DFT results

[WC] ZnTiZr₂ (space group P4/mmm): enthalpy of formation = -0.1 eV atom⁻¹
[DFT (PBEsol)] NaSbS2 (space group Pm): enthalpy of formation = -0.7 eV atom⁻¹
[optB88-vdW] Y2RuPdZn (space group Imm2) (remark: doubtful: it includes the strain energy of another functional's geometry): enthalpy of formation = -0.6 eV atom⁻¹
[rVV10] Sn₂WSSe₅ (space group P3m1): enthalpy of formation = -0.2 eV atom⁻¹